The reaction BuSH → SBu* + H* (by S-H scission, on the surface's metal atoms; BuSH = butanethiol) on W(110), with half a layer of O in threefold hollows (2×1) (1.13 nm² cell) was studied in rev-vdW-DF2//r²SCAN+rVV10 (remark: not checked against measurements), where its reaction energy before product desorption, relative to the separated reactants, with the surface annealed equals -2.39 eV.

Nb_Si in Si (defect density 1e20 cm-3, -1 charge state, 2 unpaired spins, electron-phonon scattering not included) was studied in HSE06 (partly with r²SCAN force constants) + T-matrix and Boltzmann transport (remark: the same calculation in r2SCAN missed its lab check on dopants that give free carriers; leaves out scattering by the defect's spin or reorientation; from a small supercell, whose images affect the defect strongly), where its LTC at 300 K with a 20 nm boundary MFP equals 12.7 W m-1 K-1, its LTC at 300 K with a 100 nm boundary MFP equals 23.3 W m-1 K-1 and its LTC at 300 K with a 1000 nm boundary MFP equals 35.3 W m-1 K-1.

The reaction Ga-O + H2 → Ga-H + H-O of one molecule with one Ga-O bond in amorphous InGaZnO4 (at one 1.89 Å bond picked for a low transition state, with the attacked Ga bonded to 5 O, and the leaving O to 2 Ga and 1 Zn at angles of 96° and 149° to the bond) was studied in transition-state theory on r²SCAN+rVV10 (remark: not checked against measurements; a learned potential made the glass; other bonds change too; may be several orders of magnitude too high; the search is unsure in glasses with a metal; reducing the cations instead may be far more favourable; includes the molecule's move from another atom, where it may react more easily; the attacked bond doesn't fully break; no tunnelling or back reaction), where its intrinsic rate constant at 25 °C with the molecule in place at the bond (log10 of the value in s⁻¹) equals 11.8.

A Ga atom (bonded to 5 O at 1.89 to 2.01 Å) in amorphous Ga-Zn oxide (Ga:Zn = 1:1) (defect-free, quenched sample 2) was studied in r²SCAN (remark: such values missed their lab check; a learned potential made the glass), where its ⁷¹Ga quadrupolar coupling constant C_Q equals 22.8 MHz and its quadrupolar asymmetry parameter ηQ equals 0.22.

the second intermediate in the aqueous cleavage of the Si-O bond of SiF2-O in the ring SiF2O(SiH2O)4 (a cluster model of SiO2) by HF with H3O⁺ (3 further explicit waters, etchant at 1 mol/L, its parts already together, associative path; at this point: adduct) was studied in B3LYP-D4/C-PCM, where its Si-O bond distance (bond to the leaving group) equals 1.888 Å.

Within ωB97M-V without VV10//ωB97X-D3(BJ), gaseous Ir(OMe) (name: methoxoiridium) is found to have a μ of 1.56 D.

Within LDA, SrTiO3 (perovskite, 8 f.u. cell, 1 La in place of Sr, 1 Ga in place of Ti) (one stress-free quasi-random supercell, space group: P1, pseudocubic axes: a ≤ b ≤ c, single domain, temperature: 0 K, strain: fixed) (remark: the same calculation in r2SCAN+rVV10 missed its lab check; functionals disagree on how polar it is; the cell is polar, so this may be a frozen ferroelectric's response; omits the quantum motion that keeps real SrTiO3 non-polar) is found to have an effective dielectric constant along the c axis over a ±1 MV/cm field range of 144, a P_ind (1 MV/cm, c axis, stiffer polarity) of 11.89 μC/cm², a volumetric energy density stored at a c-axis bias of 1 MV/cm of the stiffer polarity of 5.23 J/cm³, an induced dipole moment per unit volume at 1 MV/cm along +c or −c, whichever is dielectrically softer of 13.38 μC/cm² and a stored energy density at 1 MV/cm along c (softer field polarity) of 5.85 J/cm³.

the gas-phase reaction Al(dmap)Cl2 → Al(CH3)Cl2 + CH3N(CH3)CH2CHO (dmap: 1-dimethylamino-2-propoxide) was studied in transition-state theory on ωB97M-V//PBE0-D3(BJ) with Lindemann falloff (remark: this method missed its lab check on main-group rates; the saddle lies below the separated products), where its common logarithm of the gas-phase rate coefficient in s⁻¹ at 300 °C, N2 pressure 100 Pa equals -12.7.

the reaction Al(CH3)(Cp)* → Al(Cp)* + CH3* on Al-terminated RuAl(100) was studied in r²SCAN+rVV10//rev-vdW-DF2 (remark: this method puts whole depositions too far uphill), where its reaction energy for separately adsorbed reactants and products equals 0.70 eV.

An ordered monolayer of the phosphonic acid C4H11O3P (R-PO(OH)2 → RPO3H* + ½ H2, R = butyl) on clean TiN(100) was studied in BEEF-vdW on rev-vdW-DF2 geometries (remark: this kind of calculation missed its lab check), where its grafting density σ with minimum energy per molecule (σ = 3.2, 3.74 or 4.48) equals 3.20 molecules/nm².

Within PBEsol ΔSCF on r²SCAN+rVV10 geometries, an F atom (bonded to Xe, and to Al of the surface) of intact adsorbed XeF2 on amorphous Al2O3 with 7.2 F per nm² (coverage 0.90 per nm²) (remark: not checked against measurements; one small patch, and a learned potential made the glass; the surface is metastable, as it has a lower form; at best metastable, as a reacted form is lower; less sure, as electrons probably drifted into a level that the hole pulls down) is found to have a F 1s core-electron binding energy shift (ΔCEBE) relative to F bound to Xe in an isolated XeF2 molecule of 1.22 eV.

electron-impact ion-pair formation from gas-phase Mo(O)H2 giving Mo(O)H⁺ and H⁻ was studied in CCSD(T)//ωB97X-D3(BJ) (remark: not checked against measurements; some of this molecule's thresholds have a large triples correction), where its thermodynamic threshold (T = 0 K) equals 10.08 eV.